trigonal cesium antimony chloride (space group No. 164) / DFT-r2SCAN / formation energy: -1.6 eV per atom
LaPt2Si (space group Pnma) / DFT-r2SCAN / formation energy: -1.1 eV per atom
Mg2AgAu4Pb (space group P63/mmc) / DFT-r2SCAN / formation energy: -0.3 eV per atom
Ag2CuF6 (space group No. 14) / DFT-r2SCAN / formation energy: -1.5 eV per atom